Calculated properties

compound, space group, case, experiment, functional, remark, result
L12 GaFe3, -, "point defect Ir_{Ga}, sublattice concentration 1/8", -, PBEsol, -, electronic DOS in a window of about ±0.4 eV centered on the Fermi energy 0.878 states/eV per atom; near-EF spin polarization -4.46 %; largest local magnetic moment (spin contribution) 2.265 Bohr magnetons
TlNiGaF6, P312, "(11-20) surface, 5.2 Å film", -, HSE06, -, average distance from each atom to its closest neighbor 1.910 Å; z_max − z_min of the slab's atomic positions 4.555 Å; shortest nearest-neighbor distance 1.773 Å
W3Ta2C5, "P-6m2, no. 187", -, -, LDA, doubtful: it includes the strain energy of another functional's geometry, enthalpy of formation -0.25 eV/atom
V2TiC2, "R-3m, no. 166", "(11-20)-oriented surface, slab thickness = 10.3 Å", -, r²SCAN, -, vacuum work function 3.48 eV
PtMnGe, "P-6m2, no. 187", "(11-20)-oriented surface, slab thickness = 6.4 Å", -, PBEsol, -, electronic DOS in a window of about ±0.2 eV centered on the Fermi energy 0.511 states/eV per atom; near-EF spin polarization -32.10 %; largest local magnetic moment (spin contribution) 3.884 Bohr magnetons
alpha-lead(II) oxide, "P4/nmm, no. 129", -, "band gap 1.9 eV (tetragonal, indirect)", LDA, -, theoretical largest eigenvalue gap in the neighborhood of the Fermi level 1.188 eV; theoretical E_LUMO − E_HOMO 1.188 eV
CuPd, "R-3m, no. 166", "(11-20)-oriented surface, slab thickness = 9.4 Å", -, r²SCAN, -, surface energy 1.75 J/m^2
AlCoIrHf, "F-43m, no. 216", "(110)-oriented surface, slab thickness = 8.7 Å", -, PBEsol, -, average distance from each atom to its closest neighbor 2.574 Å; z_max − z_min of the slab's atomic positions 6.646 Å; shortest nearest-neighbor distance 2.476 Å